monoclinic CoBaS2O8 in No. 12 by r²SCAN => largest local magnetic moment (spin contribution) 2.664 μB
Ba2OsBiO6 in R-3, +0.75% uniaxial strain along [1-100] by r²SCAN+D3(BJ) (remark: not the ground state) => largest local magnetic moment (spin contribution) 1.624 μB, energy relative to the unstrained structure 0.087 meV atom⁻¹, uniaxial normal stress (compression negative) 0.683 GPa
trigonal Co2BaF6 in No. 162, +2.4% uniaxial strain along [11-20], other dimensions held by r²SCAN0 => largest local magnetic moment (spin contribution) 2.820 μB
orthorhombic RuNO2F6 in No. 65, at 1.5 GPa by r²SCANh => largest local magnetic moment (spin contribution) 1.875 μB
orthorhombic copper metagermanate, -1% biaxial strain in the (001) plane by HSE06+D3(BJ) (remark: not the ground state) => largest local magnetic moment (spin contribution) 0.775 μB, energy relative to the unstrained structure 1.417 meV atom⁻¹, average in-plane normal stress (+ tensile, − compressive) -1.956 GPa
CuFeI4 in I-4 by HSE06 (remark: not the ground state) => largest local magnetic moment (spin contribution) 3.831 μB
monoclinic MnCd2I5Cl in No. 8, -3% uniaxial strain along [100] by LDA+U => largest local magnetic moment (spin contribution) 4.544 μB
tetragonal NiMgO2 in No. 141 by r²SCAN+SOC (remark: not the ground state) => largest local magnetic moment (spin contribution) 1.679 μB, max. abs. orbital moment on a single atom 0.083 μB